We ran HSE06 hybrid DFT on a neutral K vacancy defect (Vac_{K}) (9-fold site) in K7TaAs4 (Pmn21) (24-atom supercell) and found that its total spin magnetic moment of the cell is 1 μ_B and its largest atomic spin magnetic moment is 0.178 μ_B.

When the (010) surface of Co2PtNi4 (Imm2) (film 3.5 angstroms in thickness) is calculated with DFT (PBEsol), the N(E) within ~0.2 eV of EF is 1.503 states/eV per atom, the spin polarisation of the electronic states near the Fermi level is -73.77 % and the largest atomic spin magnetic moment is 1.967 μ_B.

We ran BEEF-vdW on In6SnP4As2Sb (C2) (near pair) and found that its calculated energy gap between occupied and unoccupied states is 0.000 eV.

We ran TM on ordered PbS0.2Se0.6Te0.2 (Cm) and found that its calculated maximum bandgap in the neighbourhood of the Fermi energy is 0.534 eV and its calculated energy gap between occupied and unoccupied states is 0.534 eV.

We ran DFT (PBEsol) on Ag13In2 (P-1) and found that its incompressibility is 111 GPa.

When the (010) surface of Mg2NiGa3 (Cmcm) (film 8.5 angstroms in thickness) is calculated with HSE06 hybrid DFT (remark: doubtful), the N(E) within ~0.2 eV of EF is 0.307 states/eV per atom.

We ran r²SCAN+rVV10 on a neutral S vacancy defect (Vac_{S}) (6-fold site) in Mn2Ga2S5 (P-3m1) (36-atom supercell) (remark: not the ground state; doubtful: the moment doesn't fit the electron count, so bands are partly filled on this k-mesh) and found that its calculated energy gap between occupied and unoccupied states is 0.000 eV.

We ran M06-2X on Ag2CdSnTe2SSe (P1) and found that its photon energy at which the absorption coefficient reaches 10 μm⁻¹ is 3.550 eV, its R(589 nm) is 17.91 %, its refractive index at a wavelength of 589 nm is 2.467, its Im(ñ) at 589 nm is 0.000, its refractive index at a wavelength of 193 nm is 2.803 and its Im(ñ) at 193 nm is 1.108.

When a neutral Se vacancy (next to 3 Cd and 1 Hg) in Cd4HgS2Se3 (Cm) (30-atom cell) is calculated with r2SCAN meta-GGA, the calculated maximum bandgap in the neighbourhood of the Fermi energy is 0.476 eV and the calculated energy gap between occupied and unoccupied states is 0.476 eV.

We ran DFT-LDA on a Si substitutional on P (Si_{P}) (site 2 of 6) in Ga2B2P3Sb (P1) (1/12 substitution) (remark: doubtful: it includes the strain energy of another functional's geometry) and found that its energy of substitution is 0.91 eV.

We ran DFT (PBEsol) on a film with its surfaces parallel to the (100) planes of BaCdBiF (approximately 9 Å thick, indexed in the ordered unit cell, with Sb on the outermost Bi sites) and found that its IP is 2.97 eV.

When a neutral Mo vacancy defect (Va_{Mo}) (site 1 of 5) in Ti2VMo5N4 (Pmm2) (24-atom supercell) is calculated with DFT-LDA, the N(E) within ~0.4 eV of EF is 0.614 states/eV per atom.

When the (110) surface of YHfCu4 (P4/mmm) (film 9.4 angstroms in thickness) is calculated with HSE12s, the calculated band gap is 0.00 eV.

We ran r2SCAN meta-GGA on AgCuF6 (R-3) and found that its hole eff. mass (directional harmonic avg.) is 1.362 m_e, its VRH shear modulus G is 29.33 GPa, its Young's modulus (Voigt–Reuss–Hill average) is 67.35 GPa, its C11 is 60.66 GPa, its C12 is -5.74 GPa and its C13 is 32.02 GPa.

When the (001) surface of MoCo3 (Pmmn) (film 8.8 angstroms in thickness) is calculated with DFT (PBEsol), the workfunction is 4.50 eV.

We ran HISS on K2AgAuSeS (Cm) and found that its me* is 0.23 m_e.